Simulation summary

- amorphous-phase InGaZnO$_4$, Zn atom (bonded to 4 O; to 5 O without the defect; 2.39 Å from the defect) at an O vacancy (charge +2; the missing O was bonded to 1 In and 3 Zn; nearest metals Zn at 2.2 Å, In at 2.2 Å, Zn at 2.4 Å, Zn at 2.5 Å and Zn at 3.3 Å): HSE06 on r²SCAN geometries (remark: such values missed their lab check; a learned potential made the glass; the sign means little, as η is near 1) QCC C_Q for Zn-67 -16.3 MHz